Computed values

1. the product complex of the gas-phase ligand exchange SnCl2 + In(CH3)3 → Sn(CH3)Cl + In(CH3)2Cl, singlet: ωB97X-D3(BJ) r_In–Cl (bond formed during the reaction) 2.56 Å, In-Cl Mayer bond order (bond formed by the reaction) 0.46
2. Si(100)-2×1 surface saturated with H–Si–Si–OH dimers, all oriented the same way within a row, C atom (in a molecule with no bond to the surface; bonded to 2 N) of intact adsorbed 1,3-dimethylimidazol-2-ylidene, coverage 0.85 per nm²: PBEsol ΔSCF on r²SCAN+rVV10 geometries (remark: the surface is metastable, as it has a lower form; at best metastable, as a reacted form is lower; less sure, as electrons probably drifted into a level that the hole pulls down) C 1s core ionization energy (relative to the vacuum level of the surface with no adsorbate, calibrated using one experimental peak) 290.56 eV
3. antipolar Pbca phase of Hf0.5Zr0.5O2 with 1.56% of anion sites occupied by C and 1.56% of O sites left vacant for charge compensation, stress-free, one quasi-random Hf16Zr16CO62 cell: r²SCAN (remark: not checked against measurements) pseudocubic lattice parameter, shortest axis 5.033 Å, length of the middle pseudocubic axis 5.102 Å, max(apc, bpc, cpc) 5.251 Å
4. rearranged form of amorphous Al2O3 with OH, recoil ejection of H2O from the surface, kick along the outward normal to the group H2O as a whole, which has 1 O-Al bond to the surface and whose O lies 1.98 Å below the highest atom, 1.11 nm² cell at 0 K: RPBE on r²SCAN geometries (remark: not checked against measurements; a learned potential made the glass) frozen-fragment dissociation energy for loss of neutral H2O 1.12 eV
5. amorphous InGaZnO4, O atom (neighbours Zn at 2.05 Å (which has 4 O), In at 2.08 Å (5 O), In at 2.12 Å (5 O), In at 2.23 Å (5 O); 4.55 Å from the defect) at an O vacancy holding one H (charge 0; as H on metal; the missing O was bonded to 1 In, 2 Ga and 1 Zn; nearest metals Ga at 1.8 Å, Zn at 2.1 Å, In at 2.3 Å, Ga at 2.4 Å and In at 3.3 Å): HSE06 on r²SCAN geometries (remark: not checked against measurements; a learned potential made the glass; it may ionize in a larger cell; this form is never the stable one in HSE06) one-third of the trace of the ¹⁷O hyperfine tensor -108 MHz, principal value of A(¹⁷O) with the smallest magnitude -97.0 MHz, intermediate-magnitude principal value of the ¹⁷O hyperfine tensor -97.0 MHz, oxygen-17 principal hyperfine parameter A of largest magnitude -130 MHz
6. β-Ga2O3, Ti atom occupying a Ga lattice site (Ti_Ga), charge 0, spin 1/2, on the Ga site with 6 O at a mean 2.00 Å, about Cs symmetry, nucleus: O with 2 Ga at 1.84 Å and 1 Ti at 1.96 Å, 1.96 Å from the atom with the most spin: PBEsol on HSE06 geometries a_iso(¹⁷O) 1.15 MHz, uniaxial hyperfine constant b of the oxygen-17 nucleus (A∥ = a + 2b) 0.87 MHz, e²qQ/h for ¹⁷O 4.72 MHz, site spin magnetisation (Voronoi-cell integration) -0.005 electrons
7. AlN(10-10) surface with each top-layer Al capped by one OH and each top-layer N by one H, band of the bend of OH bonded to Al (mixed with the Al-O stretch of OH bonded to Al; 4 modes per cell) at the reacting site before the step O-H* + HfCl4 → O-HfCl3* + HCl, 0.9 nm² cell: HSE06-D3(BJ) intensity-weighted band center in the harmonic approximation 848 cm^-1
8. TiAlN2 in I41/amd, V_Al–Br complex: RPBE on rescaled r²SCAN geometries (remark: not checked against measurements; the small cell strains the interstitial, raising its energy; the lone vacancy reconstructs, with one Ti atom moved from its own site to a site of Al) log10 of the vacancy-to-host-atom ratio at which half of the bromine is trapped at 100 °C -25.9, log10 of the vacancy-to-host-atom ratio at which half of the bromine is trapped at 400 °C -14.3, log10 of the vacancy-to-host-atom ratio at which half of the bromine is trapped at 800 °C -8.9
9. α-quartz SiO2(0001) surface with 9.7 geminal silanols/nm², band of the O-H stretch of hydrogen-bonded OH bonded to Si (the lower in wavenumber of 2 such; one mode per cell) at the reacting site after the step O-H* + SiMe3(NMe2) → O-SiMe3* + HNMe2, 1.4 nm² cell: r²SCAN+rVV10 (remark: not checked against measurements; the product may have lower forms) infrared intensity per cell for polarization perpendicular to the surface 6.6 km/mol
10. tetragonal P42/nmc Hf0.5Zr0.5O2 with Tm substituting 6.25% of the cation sites and charge-compensating vacancies on 1.56% of the O sites, stress-free, one quasi-random Hf15Zr15Tm2O63 cell: r²SCAN (remark: not checked against measurements) pseudocubic lattice parameter, shortest axis 5.089 Å, length of the middle pseudocubic axis 5.096 Å, max(apc, bpc, cpc) 5.190 Å
11. bare Pd(111) slab, C atom (in C2H5Ga; bonded to 2 H, C and Ga) of reacted GaEt3 (split into C2H5Ga (on Pd) and 2 × C2H5 (on Pd)), coverage 0.95 per nm²: r²SCAN on r²SCAN+rVV10 geometries (remark: other products may be lower) initial-state Bader charge of C (no core hole) -0.36 e, atoms-in-molecules (AIM) charge on C with the core vacancy present and its charge counted -1.15 e, extra electrons in the adsorbate's Bader volumes with the core hole relative to the ground state (overestimate of charge transfer) 0.81
12. amorphous oxide with a metal composition of In:Ga:Zn = 3:1:1, O atom (bonded to 3 In and 1 Zn; to 3 In without the defect; 3.39 Å from the defect) at interstitial H (charge +1; as a hydroxyl; nearest metals In at 2.6 Å, Ga at 2.7 Å, In at 2.7 Å, In at 2.8 Å and In at 2.8 Å): LAK on r²SCAN geometries (remark: such values missed their lab check; a learned potential made the glass) oxygen-17 quadrupolar coupling C_Q -2.54 MHz
13. cubic diamond (C), Ni at a substitutional site (Ni_C), charge -1, 3 unpaired electrons: r²SCAN + T-matrix (remark: not checked against measurements; leaves out scattering by the defect's spin or reorientation) lowest phonon scattering resonance frequency (sharp or broad) from phase-shift analysis 8.1 THz
14. amorphous oxide with a metal composition of In:Ga:Zn = 2:1:2, O vacancy with one H 3.3 Å away (charge 0; as H on metal; the missing O was bonded to 1 In, 1 Ga and 1 Zn; the metals nearest to the vacant site are In at 1.7 Å, Zn at 2.1 Å, In at 2.2 Å, Ga at 3.4 Å and In at 3.5 Å): LAK on r²SCAN geometries (remark: not checked against measurements; a learned potential made the glass; this form is never the stable one in HSE06) second-moment width √M2 of the full In, Ga and H ESR hyperfine envelope 435.6 mT, square root of the second central moment of the full EPR spectrum due to In, Ga and H hyperfine interactions without the nucleus contributing most 27.0 mT, PR_spin (fraction of cell, ≈160 atoms) 0.042
15. AlH3(N(CH3)3) adsorbed on Al/Co-terminated CoAl(110) precovered with 3.3 PF3 per nm², 0.91 nm² cell: rev-vdW-DF2 (remark: this method missed its lab check on clean surfaces) adsorption energy ΔE_ads (exothermic negative) -3.43 eV
16. reaction Ni(tmeda)Cl2* → Ni(CH3N(CH2)CH2CH2N(CH3)CH3)Cl2* + H* on Ni/Si-terminated NiSi(111) precovered with 7.8 Ni per nm², 1.54 nm² cell, tmeda: tetramethylethylenediamine: harmonic transition-state theory on rev-vdW-DF2 (remark: this method missed its lab check on clean surfaces' barriers; an adsorbed state may be short-lived; it may split as it lands; may be too fast, as any rise to the separated fragments isn't counted) log10 of the forward rate constant in s⁻¹ at 200 °C 3.0, log10 of the forward rate constant in s⁻¹ at 300 °C 4.7, log10 of the forward rate constant in s⁻¹ at 400 °C 5.9
17. clean (100) facet of the cubic polymorph of TaN (distorted structure), C atom (bonded to 3 H and C; one of 4 alike) of intact adsorbed Hf(NEtMe)4, coverage 0.65 per nm²: r²SCAN on r²SCAN+rVV10 geometries (remark: the thin slab distorts; the surface is metastable, as it has a lower form) initial-state Bader charge of C (no core hole) 0.03 e, full span of initial-state C 1s XPS shifts within the set of like atoms (highest − lowest) 0.38 eV
18. near-interface Si vacancy, ZrO2/SiO2 on (001) Si, 7.2 Å into the Si from interface 1, the upper (001) face of Si against SiO2, at a site bonded to 4 Si: HISS (remark: one site in one model; a nearby site is lower; a lower state of another sort isn't counted; the defect moves or rebonds away from this site; the same calculation in HSE06 missed its lab check) Et − Ev (0/-1), Si 0.68 eV
19. Ga-Zn-O in the amorphous phase (Ga:Zn at. ratio 1:5), Zn atom (bonded to 5 O at 1.94 to 2.16 Å), defect-free, quenched sample 7: LAK on r²SCAN geometries (remark: such values missed their lab check; a learned potential made the glass) C_Q(⁶⁷Zn) 20.1 MHz
20. Al interstitial inside the layer of free-standing monolayer 2H-WS2: HSE06 (remark: the same atoms are lower as another defect; not checked against measurements) formation energy of the neutral defect relative to bulk fcc Al 5.38 eV
21. amorphous oxide with a metal composition of In:Ga:Zn = 3:2:1, O atom (bonded to 4 In at 2.15 to 2.56 Å), defect-free, quenched sample 3: LAK on r²SCAN geometries (remark: such values missed their lab check; a learned potential made the glass) oxygen-17 quadrupolar coupling C_Q 3.42 MHz
22. Ca-Si co-doped h-BN-like GaN (8.33% Ca, 8.33% Si of cation sites), constrained to be planar, clamped to the wurtzite phase's (0001) plane at -2% biaxial strain, one quasi-random Ga40Ca4Si4N48 cell: r²SCAN+rVV10 effective coordination number (ECN) of Ga 3.3, average bond length lav of Ga 1.858 Å, effective coordination number (ECN) of Ca 3.9, average bond length lav of Ca 2.209 Å, effective coordination number (ECN) of Si 3.6, average bond length lav of Si 1.733 Å
23. M-phase (P21/c) ZrO2 (111) film with 6 layers of metal ions and vacuum on both sides, bare, doped with 1 Ti for Zr per 49 Å² cell, dopants in the outermost cation layer: r²SCAN+rVV10 (remark: not checked against measurements) ECN_av(Ti) 3.8, avg. bond length (Ti) 1.857 Å, mean Ti Bader charge 2.25 e, avg. bond-vector change (far from dopants) 0.01 Å
24. AlCl3* → AlCl2* + Cl* on Al/Sc-terminated Al3Sc(111) with 4.3 preadsorbed N(CH3)2 per nm², 1.16 nm² cell: harmonic transition-state theory on r²SCAN+rVV10//rev-vdW-DF2 (remark: the same calculation in rev-vdW-DF2 missed its lab check on clean surfaces' barriers; the saddle has no imaginary mode on a rigid slab; the surface itself rearranges; may be too fast, as any rise to the separated fragments isn't counted) log₁₀ of the reaction probability per gas-surface collision at 300 °C, without blocking by the layer 0.0